AgIn8Bi2 (C2/m) by DFT-r2SCAN -> ε_2^inter(3 eV) 8.6, ε_2^inter(5 eV) 2.2
CaHfSb2 (R3m) by r²SCAN+rVV10 -> shortest Hf–Sb bond length 2.90 Å, shortest Ca–Sb bond length 3.15 Å